First-principles data

[r2SCAN+rVV10] α'-distrontium silicate (013): surface energy per unit area = 1.17 J/m^2
[DFT-r2SCAN] TiV2Mo3B4 (102) in Amm2: surface energy per unit area = 3.53 J/m^2
[DFT-r2SCAN] Sc2Zr3N4 (201) in C2/m: surface energy per unit area = 1.90 J/m^2
[r2SCAN+U] spinel cadmium iron oxide (311) in Fd-3m: surface energy per unit area = 1.25 J/m^2
[DFT-r2SCAN] HfTiInN in P-3m1, (01-11) surface: surface energy per unit area = 1.60 J/m^2
[DFT-r2SCAN] Ba4GeAs4 (110) in P-43n: surface energy per unit area = 0.78 J/m^2
[DFT-r2SCAN] Co3Os4 (11-23) in R-3m (remark: perhaps lowered by a distortion): surface energy per unit area = 2.58 J/m^2
[DFT-r2SCAN] Hf3Nb2Ga3 (21-30) in P63/mcm: surface energy per unit area = 2.35 J/m^2
[DFT-r2SCAN] NaBa4Ga2B8O18Br3 in P42nm, (100) surface: surface energy per unit area = 0.77 J/m^2
[DFT-r2SCAN] Ba2GaGeP in P21/m, (10-2) surface: surface energy per unit area = 0.43 J/m^2
[DFT-r2SCAN] V3N2 (01-12) in R-3c: surface energy per unit area = 2.30 J/m^2
[DFT-r2SCAN] LiMg2Ga (110) in Fm-3m: surface energy per unit area = 0.67 J/m^2
[DFT-r2SCAN] Sr8HfZr7O24 in P-1, (11-1) surface: surface energy per unit area = 1.35 J/m^2
[DFT-r2SCAN] Sc4V23PdGe24 (001) in C2: surface energy per unit area = 1.74 J/m^2
[DFT-r2SCAN] Fe5Zn4 (301) in I4/mmm: surface energy per unit area = 1.69 J/m^2
[DFT-r2SCAN] D019 Fe3Ge (21-30) in P63/mmc: surface energy per unit area = 1.70 J/m^2